First-principles data

Mg2Rh5SnP2 (space group P4/mbm, no. 127) / DFT (r2SCAN) / 3p orbital population per P atom (occupied states) 3.5 / band center ε_3p − EF of occupied P states -6.06 eV
Ce2OCl3 (space group C2/m, no. 12) / r2SCAN+U / 5d orbital population per Ce atom (occupied states) 1.4 / mean energy of the filled cerium 5d states measured from the valence band edge -4.57 eV / 4f orbital population per Ce atom (occupied states) 1.2 / mean energy of the filled cerium 4f states measured from the valence band edge -1.20 eV / 2p orbital population per O atom (occupied states) 4.7 / mean energy of the filled oxygen 2p states measured from the valence band edge -5.09 eV
NaCuHfS3 (space group P21/m, no. 11) / DFT (r2SCAN) / 3d orbital population per Cu atom (occupied states) 9.7 / mean energy of the filled copper 3d states measured from the valence band edge -2.55 eV / 5d orbital population per Hf atom (occupied states) 2.7 / 3p orbital population per S atom (occupied states) 4.8 / mean energy of the filled sulfur 3p states measured from the valence band edge -3.55 eV
NiMn2Se3 (space group P21/m, no. 11) / r2SCAN+rVV10 / 3d orbital population per Ni atom (occupied states) 8.8 / band center ε_3d − EF of occupied Ni states -2.24 eV / 3d orbital population per Mn atom (occupied states) 5.4 / band center ε_3d − EF of occupied Mn states -3.43 eV / 4p orbital population per Se atom (occupied states) 4.8 / band center ε_4p − EF of occupied Se states -3.60 eV
Zr6FeCu (space group I4/mmm) / DFT (r2SCAN) / 4d orbital population per Zr atom (occupied states) 3.2 / band center ε_4d − EF of occupied Zr states -1.53 eV / 3d orbital population per Fe atom (occupied states) 6.9 / band center ε_3d − EF of occupied Fe states -1.64 eV / 3d orbital population per Cu atom (occupied states) 9.6 / band center ε_3d − EF of occupied Cu states -3.53 eV
K2CuMnS4 (space group Fddd, no. 70) / DFT (r2SCAN) / 3p orbital population per S atom (occupied states) 4.8 / mean energy of the filled sulfur 3p states measured from the valence band edge -2.79 eV
Y6ScIn2 (space group C2/m, no. 12) / DFT (r2SCAN) / 5p orbital population per In atom (occupied states) 2.5 / band center ε_5p − EF of occupied In states -1.87 eV
ScMo5 (space group C2/m, no. 12) / DFT (r2SCAN) / 3d orbital population per Sc atom (occupied states) 1.9 / band center ε_3d − EF of occupied Sc states -1.68 eV / 4d orbital population per Mo atom (occupied states) 5.2 / band center ε_4d − EF of occupied Mo states -2.34 eV
BaRuRhGe2 (space group I-4m2, no. 119) / DFT (r2SCAN) / 4s orbital population per Ge atom (occupied states) 1.5 / band center ε_4s − EF of occupied Ge states -8.79 eV / 4p orbital population per Ge atom (occupied states) 2.9 / band center ε_4p − EF of occupied Ge states -3.00 eV
SnGe2Se3 (space group P21/m, no. 11) / r2SCAN+rVV10 / 4p orbital population per Se atom (occupied states) 4.4 / mean energy of the filled selenium 4p states measured from the valence band edge -3.31 eV
MgPd8Ga2 (space group C2/m, no. 12) / DFT (r2SCAN) / 4d orbital population per Pd atom (occupied states) 9.4 / band center ε_4d − EF of occupied Pd states -2.75 eV / 4s orbital population per Ga atom (occupied states) 1.1 / band center ε_4s − EF of occupied Ga states -7.17 eV / 4p orbital population per Ga atom (occupied states) 2.0 / band center ε_4p − EF of occupied Ga states -3.95 eV
YSc2RhIn3Ge2 (space group Amm2, no. 38) / DFT (r2SCAN) / 4d orbital population per Y atom (occupied states) 2.2 / band center ε_4d − EF of occupied Y states -2.78 eV / 3d orbital population per Sc atom (occupied states) 1.8 / band center ε_3d − EF of occupied Sc states -2.10 eV / 4d orbital population per Rh atom (occupied states) 8.4 / band center ε_4d − EF of occupied Rh states -2.85 eV